optB88-vdW run on Ca₃BN₃ (P4/mmm), O_N center (5-fold site), 1 in 12 finished: calculated widest DOS gap near the Fermi level EF = 0.300 eV, calculated occupied-unoccupied gap = 0.000 eV
GLLB-SC run on Pb2TeS (R-3m), Se substituting for S, under -1.5% of biaxial strain in the (0001) plane ({111} on the underlying cubic axes), 14.3% Se finished: calculated widest DOS gap near the Fermi level EF = 0.943 eV, calculated occupied-unoccupied gap = 0.943 eV
GGA-PBEsol run on TiGeO₄ (Cmmm), N_O center (next to 2 Ge and 1 Ti), 12.5% N finished: calculated widest DOS gap near the Fermi level EF = 0.421 eV, calculated occupied-unoccupied gap = 0.421 eV
r2SCAN meta-GGA run on HfSSe, neutral Se_S center (site 1 of 3) in a sheet, 27-atom cell finished: calculated widest DOS gap near the Fermi level EF = 0.921 eV, calculated occupied-unoccupied gap = 0.921 eV
HSE06 hybrid DFT run on γ-InSe, neutral V_Se center (site 2 of 2), 28-atom cell finished: calculated widest DOS gap near the Fermi level EF = 1.146 eV, calculated occupied-unoccupied gap = 1.146 eV [measured: undoped InSe (rhombohedral, R3m): band gap = 1.32 eV (indirect)]
r2SCAN meta-GGA run on Mg2ZnO3 (P-3m1) finished: calculated widest DOS gap near the Fermi level EF = 2.827 eV, calculated occupied-unoccupied gap = 2.827 eV
GGA-PBEsol run on CsRbSCl6 (F-43m), Se substituting for S, 1 in 4 finished: calculated widest DOS gap near the Fermi level EF = 2.196 eV, calculated occupied-unoccupied gap = 2.196 eV
DFT-LDA run on SnO (Pmn2₁), F_O center, 1 in 16 finished: calculated widest DOS gap near the Fermi level EF = 1.109 eV, calculated occupied-unoccupied gap = 0.000 eV [measured: undoped SnO (P4/nmm): band gap = 0.7 eV]